Simulation summary

Compound; Symmetry; Case; Functional; Remark; Result
Hf2MoRe3; Amm2, No. 38; -; r2SCAN meta-GGA; -; "crystallographic density Dx 16.18 g/cc; E_hull (compound itself excluded from the hull) 6 meV/atom; cohesive energy per atom 7.21 eV atom⁻¹; density of states at the Fermi level 0.88 per eV per atom"
TmCuO3; P63/mmc; -; r2SCAN meta-GGA; 4f moments left out; magnetization M 0.0 μ_B/atom
U5O13; P2/m, No. 10; -; r2SCAN+rVV10; -; computed bandgap 0.6 eV
Bi2HgF8; P-1, No. 2; -; a learned potential, on a structure that the potential relaxed and DFT didn't; -; "MLIP-relaxed volume (no DFT relaxation) 13.73 Å^3/atom; E_f (MLIP energy and geometry, not DFT-relaxed) -2.114 eV atom⁻¹; MLIP energy above competing phases (MLIP-relaxed structure, no DFT relaxation) 31 meV/atom"
Au7P10I; P-31m; -; GGA-PBE; -; E_f -0.2 eV atom⁻¹
NbAl4C4; R3m; no spin; r2SCAN meta-GGA; -; "crystallographic density Dx 4.06 g/cc; cohesive energy per atom 5.91 eV atom⁻¹; density of states at the Fermi level 0.36 per eV per atom"
CsSnI3; Pnma, No. 62; -; r2SCAN meta-GGA; -; optical dielectric constant calculated with r2SCAN 6.62
BaAlSnBi; I4/mmm, No. 139; -; GGA-PBE; -; "crystallographic density Dx 6.31 g/cc; E_hull (compound itself excluded from the hull) 45 meV/atom; cohesive energy per atom 3.19 eV atom⁻¹; density of states at the Fermi level 0.32 per eV per atom"